- Cd1 Se4 Te1 Zn4 (Imm2), P = 2 GPa: Stillinger-Weber (force field) (remark: without LO-TO splitting) ω_max(Γ) 338 cm-1
- GaB2P3 (Imm2): GGA-PBEsol average volume per atom 14.0 Å³ per atom